According to transition-state theory on r2SCAN+rVV10, the reaction O-ZrCl(OH)2* + H2O → O-Zr(OH)3* + HCl (co-reactant's ligand exchange; following O-H* + ZrCl4 → O-ZrCl3* + HCl and then O-ZrCl3* + H2O → O-ZrCl2(OH)* + HCl and then O-ZrCl2(OH)* + H2O → O-ZrCl(OH)2* + HCl; the grafted Zr is bonded to one O and one OH of the surface) on α-cristobalite SiO₂(101) with a single-silanol density of 4.9 nm⁻² (1.63 nm² surface cell) (remark: this method missed its lab check on barriers; the products lie above the transition state; the saddle may be that of another motion) has a log_10 k(300 °C) for barrier crossing by the adsorbed reactant (k in s⁻¹) of 6.1 and a log_10 k(400 °C) for barrier crossing by the adsorbed reactant (k in s⁻¹) of 7.1.